Simulation summary

Formula & Symmetry & System & Theory & Mean electron effective mass [electron masses] \\
\hline
GaAl$_{7}$P$_{8}$ (gallium aluminum phosphide) & Pm, No. 6 & +2% uniaxial strain parallel to [010] & optB88-vdW & 0.33 \\